Simulation summary

| Crystal | Space group | Case | Theory | Remark | Defect formation energy [eV] |
|---|---|---|---|---|---|
| Cs2Rb2OBr2 | I4/mmm | neutral Cu interstitial, 35-atom cell, from the pure elements | TM | doubtful: it includes the strain energy of another functional's geometry | 2.40 |
| AlCuPdRh | F$\bar{4}$3m | neutral Al-on-Rh antisite, 32-atom cell, chemical potentials of the pure elements | PET-OMAD-S (machine-learned potential) | - | 0.59 |
| Ni$_{4}$Pt$_{5}$Fe$_{4}$ | P$\bar{1}$ | neutral Ni-on-Pt antisite (next to 4 Fe and 8 Pt), 26-atom cell, chemical potentials of the pure elements | r2SCAN | - | 0.11 |
| GeSi$_{15}$ | Amm2 | neutral interstitial He atom, supercell of 32 atoms, under silicon-rich conditions | r2SCAN | - | 1.13 |
| SnGe$_{7}$C$_{2}$ | I$\bar{4}$m2 | neutral Ge-on-C antisite, 50-atom cell, chemical potentials of the pure elements | HSE06 | doubtful: it includes the strain energy of another functional's geometry | -3.09 |
| GaInSTe | P$\bar{6}$m2 | neutral interstitial O atom, 32-atom cell, chemical potentials of the pure elements | rVV10 | - | -0.97 |
| PdPt$_{2}$F$_{9}$ | P321 | neutral Pt vacancy, 36-atom cell, chemical potentials of the pure elements | SG4 | doubtful: it includes the strain energy of another functional's geometry | 1.10 |
| Pd5In | R32 | neutral In vacancy, 24-atom cell, Pd-rich | PBEsol | - | 1.85 |